Zr(OH)3-NHZr(OH)3 + OH⁻ reaction in water (Zr–N cleavage, cluster model of an oxidized Zr nitride surface), hydrolysis reaction, 3 additional explicit waters, etchant concentration 1 mol/L | ωB97M-V/SMD//B3LYP-D4 (remark: this method missed its lab check; no saddle was found, so a constrained structure stands in for it; includes the metal's uptake of water; the metal may hold too few waters; forms with a further bridge, which can be much lower, were left out) | Gibbs energy of the transition state relative to the separated reactants (Zr-N breaks, 25 °C) -117.9 kJ/mol
the aqueous oxidation of the Ge-Ge bond of Ge(GeH3)(SiH3)(OH)-GeH3 (a cluster model of SiGe) by peracetic acid, 3 further explicit waters, etchant at 1 mol/L, one-step oxidation | ωB97M-V/SMD//B3LYP-D4 (remark: this method missed its lab check; probably too high, as this functional overestimates saddles with a long O-O bond) | Gibbs energy of the transition state relative to the separated reactants (3 Ge-O bonds form, Ge-Ge breaks and O-O breaks, 25 °C) 131.6 kJ/mol
the aqueous oxidation of the Si-H bond of Si(SiH3)3-H (a cluster model of silicon) by peracetic acid with HF, 3 further explicit waters, etchant at 1 mol/L, its parts already together, one-step oxidation | ωB97M-V/SMD//B3LYP-D4 (remark: this method missed its lab check; probably too high, as this functional overestimates saddles with a long O-O bond) | Gibbs energy of the transition state relative to the separated reactants (Si-O forms, H-O forms, Si-H breaks, O-O breaks and 4 H transfers, 25 °C) 140.5 kJ/mol